Relaxed structures from a DFT study of an O vacancy near the interface of Al2O3 on 4H-SiC(0001)

They can include metastable forms and reference structures, such as a clean host or a free molecule. Learned potentials proposed many of the starting structures, and made any amorphous part.

A reaction's end (Al50C75H5O80Si75, charge +1), relaxed in r2SCAN:
285
Lattice="11.0974 0 0 -0.4268 11.0892 0 0.2194 0.2714 24.2736" pbc="T T T"
C 8.166 0.78 0.126
C 10.315 3.059 0.216
C 7.304 3.727 0.209
C 4.271 4.418 0.172
C 6.474 6.638 0.226
C 0.429 8.187 0.208
C 5.576 9.611 0.179
C 0.046 0.07 0.294
C 5.164 1.496 0.311
C 3.418 7.492 0.267
C 8.668 8.895 0.257
C 2.576 10.457 0.29
C 2.202 2.317 0.376
C 1.281 5.215 0.374
C 9.45 5.958 0.423
Si 6.474 0.246 0.806
Si 8.596 2.503 0.79
Si 5.599 3.25 0.838
Si 4.73 6.168 0.762
Si 6.882 8.381 0.789
Si 0.448 1.82 0.881
Si 7.722 5.429 0.899
Si 1.695 6.993 0.864
Si 3.914 9.185 0.897
Si 0.862 9.877 0.886
Si 8.99 10.663 0.855
Si 3.483 1.053 0.981
Si 2.629 4.034 1.001
Si 10.696 4.718 1.05
Si 9.904 7.677 0.986
C 6.465 0.275 2.725
C 8.597 2.5 2.724
C 5.6 3.247 2.747
C 4.732 6.203 2.703
C 6.903 8.417 2.711
C 3.47 1.037 2.825
C 0.488 1.782 2.776
C 2.616 4.003 2.846
C 7.729 5.449 2.786
C 1.748 6.944 2.772
C 9.878 7.684 2.839
C 3.887 9.18 2.772
C 0.91 9.902 2.776
C 9.019 10.645 2.754
C 10.715 4.718 2.88
Si 1.754 0.536 3.414
Si 9.867 1.281 3.39
Si 6.89 2.006 3.362
Si 3.912 2.767 3.432
Si 8.994 4.212 3.429
Si 6.016 4.973 3.384
Si 3.046 5.737 3.413
Si 8.158 7.181 3.403
Si 5.183 7.924 3.355
Si 2.184 8.668 3.407
Si 10.296 9.418 3.415
Si 7.313 10.139 3.374
Si 4.341 10.887 3.409
Si 0.91 3.489 3.457
Si 0.059 6.456 3.455
C 1.766 0.531 5.305
C 9.875 1.278 5.293
C 6.888 2.006 5.275
C 3.909 2.753 5.317
C 0.92 3.486 5.335
C 9.013 4.222 5.317
C 6.026 4.971 5.287
C 3.051 5.718 5.309
C 0.063 6.449 5.332
C 8.163 7.186 5.298
C 5.181 7.922 5.27
C 2.193 8.663 5.301
C 10.304 9.415 5.303
C 7.314 10.137 5.278
C 4.33 10.881 5.297
Si 6.464 0.279 5.909
Si 3.477 1.023 5.924
Si 0.488 1.759 5.931
Si 8.587 2.499 5.922
Si 5.62 3.245 5.917
Si 2.631 3.987 5.937
Si 10.728 4.72 5.939
Si 7.735 5.462 5.921
Si 4.759 6.204 5.924
Si 1.771 6.941 5.94
Si 9.873 7.686 5.923
Si 6.884 8.416 5.915
Si 3.904 9.153 5.917
Si 0.916 9.893 5.926
Si 9.018 10.639 5.913
C 6.457 0.272 7.798
C 3.481 1.022 7.812
C 0.499 1.754 7.816
C 8.589 2.497 7.817
C 5.629 3.245 7.812
C 2.639 3.979 7.828
C 10.738 4.718 7.822
C 7.752 5.464 7.809
C 4.766 6.197 7.822
C 1.775 6.93 7.826
C 9.879 7.686 7.804
C 6.884 8.411 7.807
C 3.901 9.15 7.816
C 0.922 9.883 7.814
C 9.02 10.636 7.8
Si 8.152 0.763 8.426
Si 5.193 1.517 8.426
Si 2.209 2.253 8.447
Si 10.309 2.984 8.423
Si 7.328 3.756 8.45
Si 9.459 5.966 8.439
Si 0.489 8.156 8.448
Si 8.591 8.909 8.433
Si 2.624 10.39 8.449
Si 10.737 11.112 8.427
Si 4.35 4.469 8.451
Si 1.355 5.203 8.451
Si 6.477 6.684 8.457
Si 3.481 7.424 8.45
Si 5.608 9.636 8.452
C 8.13 0.757 10.323
C 5.196 1.526 10.308
C 10.307 2.976 10.306
C 9.485 5.981 10.316
C 0.5 8.142 10.349
C 8.586 8.914 10.315
C 10.74 11.098 10.314
C 2.218 2.257 10.367
C 7.348 3.771 10.383
C 4.362 4.452 10.368
C 1.366 5.183 10.355
C 6.492 6.672 10.352
C 3.475 7.41 10.351
C 5.594 9.62 10.361
C 2.623 10.399 10.359
Si 8.598 2.478 10.839
Si 0.494 1.739 10.898
Si 5.657 3.223 10.934
Si 10.735 4.718 10.926
Si 3.882 9.13 10.948
Si 0.917 9.864 10.948
Si 9.008 10.635 10.887
Si 6.414 0.255 10.978
Si 3.504 1.04 10.966
Si 2.649 3.976 10.96
Si 7.823 5.517 11.034
Si 4.787 6.196 10.958
Si 1.77 6.896 10.961
Si 9.874 7.707 10.963
Si 6.887 8.397 10.992
H 0.5 1.692 12.379
O 8.537 2.417 12.508
O 10.696 4.701 12.518
H 4.753 6.18 12.451
O 9.068 10.729 12.526
O 6.165 0.268 12.601
O 3.653 1.133 12.647
O 1.845 6.852 12.631
O 9.749 7.899 12.626
O 6.913 8.256 12.593
O 3.718 9.197 12.61
O 0.875 9.674 12.599
O 5.705 3.116 12.677
O 2.813 4.003 12.651
O 8.084 5.661 12.677
Al 4.235 10.765 13.448
Al 4.099 2.97 13.584
Al 8.122 7.443 13.565
Al 2.045 8.499 13.645
Al 9.577 1.093 13.693
Al 7.159 2.484 13.654
Al 9.451 4.256 13.652
Al 10.106 9.469 13.657
Al 2.555 5.46 13.922
O 10.329 2.679 14.124
O 10.423 11.161 14.401
O 7.936 1.075 14.546
O 7.824 3.837 14.587
O 8.673 8.939 14.617
O 2.692 10.163 14.583
O 3.999 4.519 14.71
O 2.835 7.127 14.736
O 0.462 8.909 14.814
Al 0.959 10.834 14.929
O 1.298 4.525 15.003
O 1.919 1.56 15.128
Al 0.639 2.811 15.124
O 9.816 5.332 15.054
O 5.138 10.443 15.07
O 7.611 6.851 15.23
Al 7.984 5.201 15.73
Al 6.617 11.206 15.701
Al 3.597 1.597 15.783
Al 0.179 5.518 16.012
H 5.762 1.937 16.052
Al 3.799 9.72 16.078
Al 8.104 8.432 16.224
Al 4.411 4.478 16.427
Al 2.823 7.243 16.497
O 0.954 6.95 16.621
O 6.42 1.594 16.713
O 10.869 2.427 16.657
Al 0.32 8.648 16.668
O 0.46 10.678 16.691
O 6.196 4.434 16.763
O 4.499 8.083 16.829
O 2.28 8.957 16.855
O 7.318 10.098 16.874
O 3.302 11.271 16.911
O 3.83 2.877 17.058
O 9.647 8.469 17.177
O 8.884 5.113 17.316
O 3.236 5.616 17.281
Al 0.157 0.995 17.621
Al 6.844 3.068 17.737
O 0.36 4.732 17.664
O 7.247 7.489 17.699
Al 10.021 3.625 17.798
Al 1.862 10.494 17.864
O 8.501 2.705 18.155
Al 5.587 7.822 18.215
O 1.797 1.158 18.382
Al 8.614 6.538 18.36
Al 1.902 5.188 18.454
Al 3.282 2.133 18.57
O 0.55 9.071 18.637
O 9.573 11.248 18.562
Al 7.117 10.339 18.679
O 5.521 9.531 18.874
Al 9.871 9.093 19.026
O 10.639 2.608 19.227
O 2.396 3.581 19.24
O 2.673 10.05 19.334
O 4.597 1.211 19.445
Al 9.108 1.498 19.432
O 6.104 3.507 19.366
O 9.807 7.254 19.435
O 7.327 0.85 19.512
O 5.327 6.503 19.527
O 8.142 9.294 19.617
O 8.098 5.54 19.747
O 1.692 6.466 19.7
Al 4.29 10.493 19.689
Al 1.771 8.444 19.838
Al 6.438 5.164 19.962
Al 1.02 2.84 20.116
Al 5.888 2.073 20.457
O 3.385 8.187 20.59
Al 9.416 6.292 20.928
O 10.175 9.726 20.922
O 1.506 1.366 21.045
Al 4.396 6.932 21.09
O 9.598 1.189 21.212
O 0.66 4.189 21.178
Al 1.489 5.82 21.44
Al 8.497 9.192 21.417
O 4.501 10.363 21.447
Al 11.135 0.275 21.493
O 1.347 9.101 21.52
O 4.407 2.559 21.599
O 3.409 5.489 21.607
O 11.009 6.849 21.741
O 8.268 7.402 21.717
O 7.19 2.35 21.779
O 6.431 5.162 21.79
O 5.723 7.904 21.862
O 9.236 4.692 22.001
O 7.26 10.382 21.962
Al 2.97 1.443 22.132
Al 3.007 9.351 22.052
Al 8.246 0.959 22.396
Al 7.644 3.965 22.518
Al -0.008 8.515 22.546
Al 5.747 9.622 22.489
Al 3.925 4.072 22.615
Al 6.871 6.799 22.577
Al 10.83 4.197 22.73
O 2.737 10.962 23.039
O 0.377 0.339 23.142
O 3.502 8.028 23.106
O 9.366 9.148 23.111
O 2.592 2.822 23.174
O 1.218 5.249 23.218
H 5.358 1.758 23.491
H 9.722 6.278 23.609

A reaction's end (Al50C75H5O80Si75, charge +1), relaxed in r2SCAN:
285
Lattice="11.0974 0 0 -0.4268 11.0892 0 0.2194 0.2714 24.2736" pbc="T T T"
C 8.165 0.781 0.121
C 10.312 3.06 0.214
C 7.301 3.727 0.209
C 4.268 4.419 0.173
C 6.472 6.636 0.22
C 0.427 8.187 0.21
C 5.576 9.611 0.176
C 0.043 0.071 0.291
C 5.162 1.495 0.31
C 3.415 7.492 0.26
C 8.667 8.895 0.254
C 2.573 10.458 0.285
C 2.2 2.318 0.377
C 1.278 5.215 0.376
C 9.447 5.957 0.425
Si 6.473 0.246 0.803
Si 8.594 2.502 0.79
Si 5.595 3.248 0.837
Si 4.728 6.168 0.759
Si 6.881 8.379 0.786
Si 0.446 1.82 0.881
Si 7.718 5.428 0.9
Si 1.693 6.993 0.864
Si 3.912 9.184 0.892
Si 0.86 9.877 0.885
Si 8.987 10.663 0.853
Si 3.48 1.052 0.98
Si 2.626 4.034 1.004
Si 9.902 7.676 0.985
Si 10.693 4.717 1.052
C 6.462 0.269 2.724
C 8.592 2.494 2.725
C 5.595 3.24 2.748
C 4.728 6.196 2.703
C 6.9 8.409 2.71
C 3.466 1.03 2.825
C 0.484 1.776 2.778
C 2.612 3.996 2.85
C 7.725 5.442 2.788
C 1.745 6.937 2.772
C 9.874 7.677 2.84
C 3.884 9.172 2.77
C 0.907 9.897 2.776
C 9.014 10.639 2.753
C 10.711 4.711 2.883
Si 1.75 0.529 3.416
Si 9.862 1.274 3.392
Si 6.886 1.999 3.365
Si 3.908 2.759 3.436
Si 8.99 4.205 3.432
Si 6.012 4.965 3.387
Si 3.043 5.729 3.417
Si 8.154 7.173 3.405
Si 5.18 7.914 3.355
Si 2.181 8.659 3.406
Si 10.292 9.41 3.414
Si 7.309 10.131 3.375
Si 4.337 10.879 3.408
Si 0.906 3.481 3.462
Si 0.055 6.448 3.457
C 1.76 0.518 5.308
C 9.87 1.265 5.296
C 6.881 1.993 5.28
C 3.904 2.739 5.322
C 0.916 3.473 5.341
C 9.009 4.208 5.322
C 6.021 4.956 5.292
C 3.046 5.703 5.316
C 0.059 6.436 5.335
C 8.159 7.171 5.3
C 5.177 7.905 5.271
C 2.188 8.647 5.301
C 10.297 9.401 5.302
C 7.307 10.123 5.279
C 4.324 10.867 5.299
Si 6.458 0.265 5.912
Si 3.471 1.009 5.928
Si 0.483 1.745 5.936
Si 8.581 2.485 5.928
Si 5.614 3.231 5.928
Si 2.627 3.972 5.946
Si 10.725 4.706 5.946
Si 7.731 5.447 5.926
Si 4.754 6.185 5.932
Si 1.765 6.925 5.945
Si 9.867 7.672 5.926
Si 6.879 8.399 5.916
Si 3.9 9.135 5.914
Si 0.908 9.878 5.925
Si 9.011 10.625 5.914
C 6.449 0.252 7.802
C 3.474 1.001 7.821
C 0.492 1.736 7.824
C 8.581 2.479 7.822
C 5.62 3.226 7.825
C 2.635 3.956 7.841
C 10.735 4.7 7.832
C 7.747 5.445 7.815
C 4.76 6.169 7.835
C 1.768 6.905 7.835
C 9.873 7.667 7.808
C 6.879 8.389 7.809
C 3.897 9.123 7.809
C 0.913 9.861 7.811
C 9.012 10.617 7.802
Si 8.144 0.744 8.431
Si 5.189 1.498 8.44
Si 10.299 2.967 8.43
Si 9.453 5.948 8.446
Si 8.584 8.89 8.437
Si 5.601 9.611 8.449
Si 2.618 10.358 8.434
Si 10.729 11.091 8.427
Si 2.202 2.234 8.459
Si 7.319 3.736 8.464
Si 4.342 4.44 8.483
Si 1.354 5.175 8.469
Si 6.471 6.662 8.465
Si 3.476 7.398 8.451
Si 0.482 8.134 8.451
C 8.118 0.735 10.327
C 5.187 1.498 10.324
C 10.296 2.958 10.312
C 9.481 5.964 10.323
C 8.578 8.894 10.322
C 2.616 10.351 10.334
C 10.73 11.074 10.312
C 2.209 2.223 10.392
C 7.335 3.75 10.385
C 4.352 4.417 10.417
C 1.372 5.144 10.383
C 6.484 6.645 10.364
C 3.468 7.375 10.351
C 0.493 8.118 10.358
C 5.585 9.586 10.352
Si 8.582 2.461 10.847
Si 3.497 0.978 10.914
Si 0.473 1.714 10.9
Si 10.731 4.698 10.935
Si 3.876 9.091 10.939
Si 0.91 9.844 10.941
Si 8.996 10.618 10.894
Si 6.401 0.218 10.979
Si 5.655 3.191 11.023
Si 2.652 3.93 11.036
Si 7.82 5.489 11.036
Si 4.779 6.165 10.965
Si 1.764 6.868 10.959
Si 9.866 7.691 10.975
Si 6.879 8.373 10.995
H 0.45 1.672 12.381
O 8.528 2.407 12.508
O 10.703 4.712 12.529
H 4.728 6.179 12.466
O 9.064 10.733 12.531
O 6.139 0.175 12.591
O 3.575 0.947 12.607
O 1.837 6.831 12.635
O 9.749 7.905 12.638
O 6.904 8.235 12.598
O 3.705 9.136 12.604
O 0.883 9.693 12.597
O 5.749 3.085 12.694
O 8.099 5.645 12.683
O 2.769 3.896 12.773
Al 4.255 10.67 13.45
Al 9.414 4.328 13.646
Al 8.13 7.464 13.579
Al 9.56 1.133 13.683
Al 7.145 2.542 13.666
Al 2.023 8.535 13.663
Al 10.1 9.505 13.675
Al 3.396 2.322 13.765
Al 2.486 5.536 13.903
O 10.263 2.743 14.134
H 4.856 4.767 14.216
O 10.41 11.2 14.406
O 7.927 1.119 14.544
O 1.894 1.716 14.646
O 7.808 3.891 14.609
O 8.666 8.962 14.615
O 2.715 10.16 14.584
O 2.788 7.186 14.744
O 4.11 4.866 14.829
O 0.46 8.951 14.813
Al 1.003 10.956 14.844
Al 0.62 2.889 15.042
O 1.327 4.602 15.016
O 9.826 5.385 15.052
O 5.144 10.496 15.096
O 7.606 6.877 15.239
Al 7.057 0.199 15.733
Al 7.978 5.234 15.769
Al 0.173 5.579 16.03
Al 4.572 1.582 16.056
Al 3.814 9.73 16.09
Al 8.112 8.476 16.228
Al 2.815 7.284 16.507
O 10.967 2.478 16.624
Al 4.486 4.592 16.576
O 0.957 7.005 16.647
O 0.577 10.81 16.627
O 6.292 1.586 16.668
Al 0.342 8.719 16.659
O 6.272 4.509 16.789
O 4.514 8.086 16.82
O 2.305 9.004 16.872
O 7.323 10.134 16.874
O 3.441 11.276 16.979
O 4.026 2.954 17.148
O 9.665 8.545 17.163
O 8.936 5.164 17.32
O 3.234 5.669 17.326
Al 0.218 1.054 17.604
Al 6.827 3.005 17.673
O 0.369 4.775 17.665
O 7.267 7.525 17.706
Al 10.037 3.653 17.762
Al 1.925 10.573 17.85
O 8.518 2.694 18.053
Al 5.601 7.844 18.217
O 1.846 1.221 18.385
Al 8.638 6.577 18.368
Al 1.883 5.239 18.477
O 9.643 11.277 18.539
Al 3.309 2.203 18.585
O 0.558 9.14 18.606
Al 7.1 10.365 18.671
O 5.516 9.548 18.878
Al 9.882 9.166 19.006
O 10.643 2.641 19.194
O 2.396 3.632 19.239
O 6.142 3.513 19.341
Al 9.127 1.513 19.387
O 9.816 7.314 19.438
O 2.66 10.103 19.358
O 7.35 0.882 19.485
O 4.609 1.241 19.46
O 5.341 6.509 19.512
O 8.153 9.35 19.604
O 8.124 5.567 19.744
O 1.673 6.511 19.715
Al 4.288 10.519 19.693
Al 1.766 8.49 19.826
Al 6.466 5.17 19.942
Al 1.019 2.868 20.105
Al 5.898 2.106 20.455
O 3.394 8.212 20.563
Al 9.421 6.324 20.926
O 10.183 9.759 20.917
O 1.5 1.397 21.042
Al 4.394 6.947 21.074
O 9.6 1.219 21.188
O 0.653 4.213 21.17
Al 1.481 5.848 21.449
Al 8.506 9.215 21.404
Al 11.133 0.305 21.487
O 1.35 9.102 21.52
O 4.507 10.379 21.451
O 4.404 2.589 21.595
O 3.403 5.51 21.602
O 8.261 7.428 21.704
O 7.19 2.365 21.778
O 6.44 5.173 21.774
O 11 6.864 21.754
O 5.718 7.915 21.855
O 9.233 4.711 22.004
Al 3.012 9.362 22.045
O 7.264 10.4 21.953
Al 2.971 1.459 22.127
Al 8.252 0.976 22.383
Al 7.644 3.98 22.518
Al 5.754 9.633 22.484
Al 3.916 4.091 22.614
Al 6.87 6.81 22.567
Al -0.007 8.531 22.55
Al 10.826 4.208 22.728
O 2.731 10.973 23.033
O 0.367 0.346 23.139
O 3.493 8.032 23.098
O 9.367 9.157 23.107
O 2.589 2.83 23.176
O 1.218 5.253 23.219
H 5.356 1.758 23.489
H 9.719 6.276 23.611

A reaction's end (Al50C75H5O80Si75, charge +1), relaxed in r2SCAN:
285
Lattice="11.0974 0 0 -0.4268 11.0892 0 0.2194 0.2714 24.2736" pbc="T T T"
C 8.164 0.78 0.121
C 10.312 3.061 0.217
C 7.301 3.728 0.211
C 4.268 4.42 0.174
C 6.472 6.637 0.222
C 0.427 8.188 0.21
C 5.575 9.61 0.179
C 0.043 0.072 0.291
C 5.162 1.496 0.311
C 3.415 7.493 0.266
C 8.667 8.896 0.254
C 2.574 10.459 0.283
C 2.2 2.318 0.377
C 1.279 5.216 0.377
C 9.447 5.958 0.427
Si 6.473 0.246 0.802
Si 8.593 2.502 0.789
Si 5.595 3.25 0.837
Si 4.727 6.169 0.76
Si 6.88 8.38 0.786
Si 0.445 1.821 0.88
Si 7.718 5.428 0.9
Si 1.693 6.994 0.865
Si 3.912 9.185 0.893
Si 0.86 9.878 0.883
Si 8.987 10.663 0.852
Si 3.479 1.053 0.979
Si 2.626 4.035 1.003
Si 9.902 7.678 0.985
Si 10.693 4.718 1.052
C 6.46 0.272 2.725
C 8.591 2.497 2.726
C 5.594 3.243 2.749
C 4.727 6.199 2.705
C 6.898 8.412 2.712
C 3.465 1.033 2.825
C 0.483 1.779 2.778
C 7.724 5.445 2.789
C 1.744 6.94 2.775
C 9.873 7.68 2.84
C 3.882 9.176 2.772
C 0.906 9.9 2.775
C 9.014 10.642 2.753
C 2.611 3.999 2.85
C 10.711 4.714 2.884
Si 1.749 0.532 3.414
Si 9.861 1.277 3.39
Si 6.884 2.003 3.363
Si 3.907 2.763 3.434
Si 8.989 4.209 3.43
Si 6.01 4.969 3.387
Si 3.041 5.733 3.417
Si 8.153 7.176 3.404
Si 5.178 7.918 3.355
Si 2.179 8.664 3.406
Si 10.291 9.414 3.413
Si 7.308 10.135 3.373
Si 4.336 10.882 3.407
Si 0.905 3.485 3.461
Si 0.054 6.452 3.457
C 1.757 0.524 5.306
C 9.868 1.271 5.295
C 6.879 1.999 5.279
C 3.902 2.745 5.322
C 0.914 3.48 5.34
C 9.006 4.215 5.32
C 6.019 4.964 5.293
C 3.044 5.71 5.316
C 0.057 6.442 5.335
C 8.157 7.177 5.3
C 5.174 7.911 5.274
C 2.185 8.655 5.302
C 10.296 9.407 5.302
C 7.306 10.129 5.279
C 4.322 10.872 5.299
Si 6.455 0.271 5.907
Si 3.466 1.014 5.924
Si 0.48 1.752 5.933
Si 8.579 2.493 5.923
Si 5.611 3.239 5.924
Si 2.626 3.979 5.946
Si 10.722 4.713 5.942
Si 7.728 5.454 5.925
Si 4.751 6.192 5.935
Si 1.764 6.933 5.945
Si 9.866 7.679 5.924
Si 6.877 8.405 5.914
Si 3.895 9.142 5.916
Si 0.907 9.885 5.926
Si 9.011 10.631 5.91
C 6.446 0.26 7.802
C 3.466 1.009 7.814
C 0.488 1.744 7.82
C 8.58 2.49 7.819
C 5.618 3.236 7.823
C 2.633 3.966 7.842
C 10.731 4.71 7.827
C 7.743 5.453 7.814
C 4.755 6.179 7.84
C 1.766 6.917 7.833
C 9.87 7.677 7.806
C 6.877 8.396 7.809
C 3.889 9.133 7.817
C 0.912 9.871 7.816
C 9.012 10.625 7.798
Si 8.15 0.755 8.414
Si 5.175 1.51 8.419
Si 10.299 2.978 8.426
Si 9.45 5.958 8.442
Si 8.583 8.899 8.434
Si 5.596 9.612 8.436
Si 2.613 10.373 8.447
Si 10.728 11.101 8.429
Si 2.196 2.242 8.455
Si 7.318 3.746 8.46
Si 4.34 4.45 8.485
Si 1.349 5.19 8.464
Si 6.467 6.669 8.467
Si 3.471 7.407 8.462
Si 0.48 8.144 8.453
C 8.123 0.746 10.316
C 5.172 1.503 10.304
C 10.294 2.97 10.308
C 9.476 5.975 10.317
C 8.576 8.906 10.318
C 10.727 11.085 10.316
C 2.2 2.236 10.378
C 7.336 3.762 10.388
C 4.352 4.42 10.425
C 1.364 5.165 10.366
C 6.48 6.656 10.366
C 3.465 7.389 10.366
C 0.489 8.129 10.355
C 5.579 9.587 10.353
C 2.609 10.375 10.357
Si 6.405 0.22 10.84
Si 0.47 1.729 10.901
Si 8.586 2.477 10.853
Si 10.729 4.714 10.928
Si 9.001 10.623 10.901
Si 3.473 1.011 10.958
Si 5.662 3.19 10.998
Si 2.629 3.945 11.017
Si 7.819 5.508 11.039
Si 4.776 6.174 10.987
Si 1.757 6.879 10.978
Si 9.864 7.7 10.973
Si 6.885 8.378 10.993
Si 3.862 9.107 10.96
Si 0.901 9.849 10.953
H 0.445 1.694 12.383
O 6.059 0.253 12.546
O 8.538 2.396 12.508
O 10.7 4.738 12.518
H 4.743 6.179 12.481
O 9.063 10.749 12.537
O 1.818 6.842 12.647
O 9.74 7.917 12.63
O 6.905 8.283 12.597
O 3.707 9.179 12.619
O 0.863 9.678 12.606
O 3.584 1.052 12.655
H 5.837 1.221 12.654
O 5.803 2.904 12.674
O 2.691 3.922 12.706
O 8.092 5.676 12.681
Al 4.08 10.707 13.524
Al 8.125 7.495 13.585
Al 9.585 1.152 13.675
Al 7.231 2.63 13.731
Al 9.456 4.42 13.686
Al 1.95 8.457 13.699
Al 10.142 9.5 13.685
Al 3.512 2.614 13.925
Al 2.519 5.423 13.956
O 10.251 2.778 14.152
O 10.464 11.222 14.381
O 7.922 1.125 14.53
O 7.86 3.958 14.625
O 8.683 8.986 14.617
O 2.665 10.157 14.611
O 1.952 1.805 14.712
O 3.836 4.368 14.796
O 2.823 7.105 14.756
O 0.436 8.848 14.81
Al 1.052 11.08 14.864
O 1.209 4.62 15.007
Al 0.611 2.909 15.07
O 9.79 5.523 15.05
O 5.138 10.458 15.069
O 7.551 6.927 15.237
Al 7.059 0.177 15.72
Al 7.903 5.287 15.796
Al 0.131 5.607 16.045
Al 4.613 1.511 16.092
Al 3.834 9.678 16.113
Al 8.116 8.479 16.227
Al 4.419 4.478 16.453
Al 2.826 7.234 16.517
O 10.947 2.453 16.636
O 0.591 10.799 16.613
O 6.331 1.534 16.702
O 6.24 4.486 16.735
O 0.973 6.982 16.694
Al 0.352 8.695 16.651
O 4.522 8.055 16.83
O 2.31 8.966 16.863
O 7.32 10.114 16.867
O 3.478 11.207 17.009
O 4.076 2.874 17.195
O 9.671 8.534 17.162
O 8.909 5.156 17.313
O 3.242 5.614 17.303
Al 0.226 1.035 17.612
Al 6.806 3.004 17.663
O 0.336 4.765 17.67
O 7.277 7.508 17.714
Al 10.019 3.635 17.766
Al 1.932 10.537 17.852
O 8.501 2.691 18.067
Al 5.609 7.815 18.223
O 1.856 1.187 18.385
Al 8.646 6.567 18.375
Al 1.877 5.223 18.451
O 9.643 11.261 18.538
Al 3.307 2.181 18.611
O 0.564 9.139 18.602
Al 7.096 10.352 18.669
O 5.521 9.524 18.882
Al 9.885 9.161 19
O 10.636 2.625 19.2
O 2.378 3.614 19.23
O 6.146 3.503 19.343
Al 9.121 1.5 19.388
O 9.823 7.308 19.441
O 2.668 10.07 19.361
O 7.349 0.862 19.5
O 4.606 1.218 19.487
O 5.349 6.495 19.521
O 8.156 9.342 19.602
O 8.133 5.555 19.75
O 1.674 6.492 19.703
Al 4.292 10.499 19.693
Al 1.766 8.47 19.826
Al 6.472 5.155 19.943
Al 1.007 2.866 20.11
Al 5.906 2.093 20.453
O 3.387 8.185 20.576
Al 9.426 6.317 20.929
O 10.185 9.75 20.92
O 1.501 1.393 21.042
Al 4.401 6.929 21.072
O 9.599 1.206 21.189
O 0.649 4.208 21.175
Al 1.487 5.839 21.441
Al 8.507 9.209 21.402
Al 11.135 0.298 21.487
O 1.35 9.097 21.519
O 4.506 10.357 21.452
O 4.408 2.586 21.598
O 3.405 5.499 21.603
O 8.264 7.422 21.706
O 7.193 2.358 21.782
O 6.443 5.165 21.777
O 11.005 6.857 21.754
O 5.718 7.903 21.86
O 9.234 4.708 22.011
Al 3.012 9.35 22.043
O 7.263 10.388 21.958
Al 2.974 1.455 22.124
Al 8.252 0.966 22.382
Al 7.646 3.973 22.519
Al -0.007 8.527 22.547
Al 5.753 9.621 22.487
Al 3.919 4.084 22.614
Al 6.873 6.802 22.567
Al 10.827 4.209 22.732
O 2.733 10.969 23.032
O 0.367 0.348 23.139
O 3.494 8.031 23.107
O 9.367 9.154 23.108
O 2.591 2.825 23.177
O 1.22 5.252 23.22
H 5.355 1.759 23.491
H 9.718 6.277 23.613
